Calculated properties

The reaction Si(OH)(OtBu)3 → C12H27O4Si* + H* (by C-H scission; Si(OH)(OtBu)3 = tris(tert-butoxy)(hydroxy)silane) on clean copper (111) surface (supercell area of 1.48 nm²) was studied in r2SCAN+rVV10 (remark: not checked against measurements), where its reaction energy (from the separated reactants to the adsorbed products, with the surface annealed) equals -0.69 eV.
The reaction Mo(PhEt)(PhEt·H)* + H2 → MoH(PhEt)(PhEt·H)* + H* (with that H on an atom that held the fragment, and then MoC16H22 leaves to the gas) on amorphous SiO2 (4.1 OH per nm²) after chemisorption of Mo(PhEt)2 as O-Mo(PhEt)(PhEt·H)* at O-H* sites, with no ligand released (supercell area of 1.45 nm²) was studied in r2SCAN+rVV10 (remark: not checked against measurements; one patch of a glass that a learned potential made; the precursor's own reaction is doubtful; the slab has a lower form), where its reaction energy (from the separated reactants to the adsorbed products) equals -0.13 eV, its reaction energy (from the separated reactants to the separated products) equals 1.26 eV and its desorption energy of the gaseous product equals 1.39 eV.
The reaction Ru(tmm)(CO)3 → Ru(tmm)(CO)2* + CO* (Ru(tmm)(CO)3 = tricarbonyl(trimethylenemethane)ruthenium) at a full inhibitor layer of benzaldehyde (bound by benzaldehyde → benzaldehyde*; 2.2 per nm²), less one molecule per cell, on clean TiN (100) facet (supercell area of 1.78 nm²) was studied in rev-vdW-DF2//r2SCAN+rVV10 (remark: not checked against measurements), where its reaction energy (from the separated reactants to the adsorbed products) equals -0.38 eV.
The reaction O-H* + HfCp(NMe2)3 → O-Hf(C5H5)(NMe2)2* + HNMe2 (HfCp(NMe2)3 = (cyclopentadienyl)tris(dimethylamido)hafnium) on amorphous InGaZnO4 with 6.9 OH per 100 Å² of surface (supercell area of 1.16 nm²) was studied in optB88-vdW//r2SCAN+rVV10 (remark: not checked against measurements; one patch of a glass that a learned potential made; the slab has a lower form), where its reaction energy (from the separated reactants to the adsorbed products) equals -2.48 eV, its reaction energy (from the separated reactants to the separated products) equals -1.84 eV and its desorption energy of the gaseous product equals 0.64 eV.
The reaction NiCp2 → C10H9Ni* + H* (by C-H scission; NiCp2 = bis(cyclopentadienyl)nickel) at a full inhibitor layer of aniline (bound by aniline → C6H6N* + ½ H2; 1.9 per nm²) on clean ruthenium (0001) surface (supercell area of 1.57 nm²) was studied in rev-vdW-DF2//r2SCAN+rVV10 (remark: not checked against measurements), where its reaction energy (from the separated reactants to the adsorbed products) equals -1.42 eV.
The reaction O-H* + Ru(EtCp)2 → O-Ru(EtCp)* + EtCpH (Ru(EtCp)2 = bis(ethylcyclopentadienyl)ruthenium) at a full inhibitor layer of aniline (bound by aniline + OH* → C6H6N* + H2O; 2.7 per nm²) on amorphous MoO3, OH coverage 4.1 nm⁻² (native MoOx model) (supercell area of 1.46 nm²) was studied in rev-vdW-DF2//r2SCAN+rVV10 (remark: not checked against measurements; a surface atom is drawn up, over an unknown barrier; one patch of a glass that a learned potential made), where its reaction energy (from the separated reactants to the adsorbed products) equals 0.74 eV and its reaction energy (from the separated reactants to the separated products) equals 1.66 eV.
The reaction O-[C3H9Si]* + InMe3 → O-InMe2* + [C3H9Si]Me (InMe3 = trimethylindium) at a full inhibitor layer of (dimethylamino)trimethylsilane (bound by SiMe3(NMe2) + H* → SiC3H9* + C2H7N; 2.5 per nm²) on amorphous HfO2 with 6.7 OH per 100 Å² of surface (supercell area of 1.19 nm²) was studied in r2SCAN+rVV10 (remark: not checked against measurements; one patch of a glass that a learned potential made), where its reaction energy (from the separated reactants to the adsorbed products) equals -1.01 eV and its reaction energy (from the separated reactants to the separated products) equals -0.48 eV.
Within optB88-vdW//r2SCAN+rVV10, the reaction Hf(MeCp)2Me2 → Hf(MeCp)2Me* + Me* (Hf(MeCp)2Me2 = dimethylbis(methylcyclopentadienyl)hafnium) on clean molybdenum (110) surface (supercell area of 1.12 nm²) (remark: not checked against measurements) is found to have a reaction energy (from the separated reactants to the adsorbed products) of -2.15 eV.
The reaction C4H7O* + H2O → butanal + OH* at a full inhibitor layer of butanal (bound by butanal → C4H7O* + ½ H2; 5.4 per nm²) on clean platinum (111) surface (supercell area of 1.67 nm²) was studied in RPBE//r2SCAN+rVV10 (remark: r2SCAN+rVV10 missed its lab check on layers' densities and losses; other bonds change too), where its reaction energy (from the separated reactants to the separated products) equals 0.77 eV and its desorption energy of the gaseous product equals -1.04 eV.
The reaction Cl* + Hf(MeCp)2Me(OMe) → Me* + Hf(MeCp)2Cl(OMe) (Hf(MeCp)2Me(OMe) = methoxo(methyl)bis(methylcyclopentadienyl)hafnium) on Si(100)-(2×1), with one Cl on each dimer atom (1.18 nm² cell) was studied in rev-vdW-DF2//r2SCAN+rVV10 (remark: not checked against measurements), where its reaction energy (from the separated reactants to the adsorbed products) equals -1.72 eV, its reaction energy (from the separated reactants to the separated products) equals -1.25 eV and its desorption energy of the gaseous product equals 0.47 eV.
The reaction Ge-H* + Si3H8 → Ge-SiH3* + SiH3(SiH3) on (2×1)-reconstructed Si0.5Ge0.5(100) with each dimer atom capped by one H (supercell area of 1.22 nm²) was studied in HSE06-D3(BJ)//r2SCAN+rVV10 (remark: not checked against measurements; one random arrangement of the alloy), where its reaction energy (from the separated reactants to the adsorbed products) equals -0.80 eV, its reaction energy (from the separated reactants to the separated products) equals -0.43 eV and its desorption energy of the gaseous product equals 0.37 eV.
Within HSE06-D3(BJ)//r2SCAN+rVV10, the reaction Ru(dmbd)(CO)3 → Ru(dmbd)(CO)2* + CO (Ru(dmbd)(CO)3 = tricarbonyl(2,3-dimethylbutadiene)ruthenium) on β-Si3N4(0001) with Si-H and NH surface densities of 6.0 and 6.0 nm⁻² (supercell area of 1.50 nm²) (remark: not checked against measurements) is found to have a reaction energy (from the separated reactants to the adsorbed products) of 1.03 eV, a reaction energy (from the separated reactants to the separated products) of 1.21 eV and a desorption energy of the gaseous product of 0.17 eV.
The reaction BuSH → SH* + C4H9* (BuSH = butanethiol) on bare NiAl(110) (0.92 nm² cell) was studied in RPBE//r2SCAN+rVV10 (remark: not checked against measurements), where its reaction energy (from the separated reactants to the adsorbed products, with the surface annealed) equals 0.17 eV.
The reaction Ru(C6H6)(chd·H)* + H2 → RuH(C6H6)* + chd·H2 on amorphous WO3 with 4.1 OH per nm² (a model of tungsten's native oxide), carrying the product of O-H* + Ru(C6H6)(chd) → O-Ru(C6H6)(chd·H)* (supercell area of 1.46 nm²) was studied in r2SCAN+rVV10 (remark: not checked against measurements; one patch of a glass that a learned potential made), where its reaction energy (from the separated reactants to the separated products) equals 0.01 eV.
The reaction Ru(dmbd)(CO)3 → Ru(dmbd)(CO)2* + CO (Ru(dmbd)(CO)3 = tricarbonyl(2,3-dimethylbutadiene)ruthenium) on OH-terminated wurtzite ZnO(0001) with a bridging hydroxyl density of 5.6 nm⁻² (supercell area of 1.08 nm²) was studied in optB88-vdW//r2SCAN+rVV10 (remark: not checked against measurements; the polar slab has an unscreened field), where its reaction energy (from the separated reactants to the adsorbed products) equals -0.08 eV, its reaction energy (from the separated reactants to the separated products) equals 0.19 eV and its desorption energy of the gaseous product equals 0.27 eV.
The reaction Ru(dmpd)* + H2 → RuH(dmpd)* + H* (with that H on an atom that held the fragment) on amorphous Ta2O5 at an OH density of 4.7 per nm² on which Ru(dmpd)2 has reacted with a surface O-H* to give O-Ru(dmpd)* and Hdmpd (supercell area of 1.27 nm²) was studied in r2SCAN+rVV10 (remark: not checked against measurements; one patch of a glass that a learned potential made; the precursor's own reaction is doubtful; the slab has a lower form), where its reaction energy (from the separated reactants to the adsorbed products) equals 0.64 eV.
Within r2SCAN+rVV10, the reaction Mo(CO)6 → Mo(CO)5* + CO* at a full inhibitor layer of aniline (bound by aniline → C6H6N* + ½ H2; 2.7 per nm²), less one molecule per cell, on clean tungsten (110) surface (supercell area of 1.48 nm²) (remark: not checked against measurements; other bonds change too) is found to have a reaction energy (from the separated reactants to the adsorbed products) of -4.47 eV.
The reaction Mo(C6H6)* + H2 → MoH(C6H6)* + H* (with that H on an atom that held the fragment) on Mo(C6H6)* on a-TiO2 (4.1 OH/nm², formed via Mo(C6H6)2 → Mo(C6H6)* + C6H6) (supercell area of 1.46 nm²) was studied in optB88-vdW//r2SCAN+rVV10 (remark: not checked against measurements; one patch of a glass that a learned potential made; the precursor's own reaction is doubtful; the reference surface relaxed to a lower form), where its reaction energy (from the separated reactants to the adsorbed products) equals 0.53 eV.
Within rev-vdW-DF2//r2SCAN+rVV10, the reaction Si2H6 → SiH2(SiH3)* + H* (with one of the surface's OH pulled off it and onto the Si, so that the unit has no bond to the surface) on amorphous Al2O3 with 7.2 OH per 100 Å² of surface (supercell area of 1.11 nm²) (remark: not checked against measurements; a product has no bond to the surface, and might desorb; one patch of a glass that a learned potential made; the slab has a lower form) is found to have a reaction energy (from the separated reactants to the adsorbed products) of -0.20 eV.
Within r2SCAN+rVV10, the reaction MoCl5 → MoCl4* + Cl* at a full inhibitor layer of trimethoxy(propyl)silane (bound by Si(nPr)(OMe)3 + H* → SiC5H13O2* + CH4O; 2.3 per nm²), less one molecule per cell, on hydroxylated m-ZrO2(-111) with 4.5 bridging OH/nm² (supercell area of 1.33 nm²) (remark: not checked against measurements; in the adsorbed product the ligand only bridges to the surface; other bonds change too) is found to have a reaction energy (from the separated reactants to the adsorbed products) of -3.12 eV.
The reaction MoO2Cl2 → MoO2Cl* + Cl* at a full inhibitor layer of butylphosphonic acid (bound by BuPO3H2 → PC4H10O3* + ½ H2; 5.4 per nm²) on clean cobalt (0001) surface (supercell area of 1.47 nm²) was studied in optB88-vdW//r2SCAN+rVV10 (remark: not checked against measurements; the inhibitors move aside, over an unknown barrier), where its reaction energy (from the separated reactants to the adsorbed products) equals 1.67 eV.
The reaction O-H* + HfCp(NMe2)3 → O-Hf(NMe2)3* + CpH (HfCp(NMe2)3 = (cyclopentadienyl)tris(dimethylamido)hafnium) on hydroxylated (0001) surface of hexagonal La2O3 with 10.0 OH groups per nm² (supercell area of 1.20 nm²) was studied in r2SCAN+rVV10 (remark: not checked against measurements; other bonds change too; the slab has a lower form; the surface has many forms, and lower ones may exist), where its reaction energy (from the separated reactants to the adsorbed products) equals -1.19 eV, its reaction energy (from the separated reactants to the separated products) equals -0.76 eV and its desorption energy of the gaseous product equals 0.43 eV.
The reaction CoCp2 → C10H9Co* + H* (by C-H scission, and then H2O leaves to the gas, taking the surface's OH with it; CoCp2 = bis(cyclopentadienyl)cobalt) on native-oxide model for ruthenium consisting of a disordered RuO2 layer on Ru(0001) with 3.8 OH per square nanometre (supercell area of 1.57 nm²) was studied in rev-vdW-DF2//r2SCAN+rVV10 (remark: not checked against measurements; its electronic state is in doubt; one patch of a glass that a learned potential made), where its reaction energy (from the separated reactants to the adsorbed products) equals -1.26 eV, its reaction energy (from the separated reactants to the separated products) equals -1.08 eV and its desorption energy of the gaseous product equals 0.17 eV.
The reaction Ru(EtCp)(dmpd) → C14H19Ru* + H* (by C-H scission, with the H going to the surface's N; Ru(EtCp)(dmpd) = (2,4-dimethylpentadienyl)(ethylcyclopentadienyl)ruthenium) on bare cubic TaN(100), distorted (1.54 nm² cell) was studied in r2SCAN+rVV10 (remark: not checked against measurements; a structure isn't fully relaxed; the ideal slab's distortion is peculiar to this cell), where its reaction energy (from the separated reactants to the adsorbed products, with the surface annealed) equals -2.81 eV.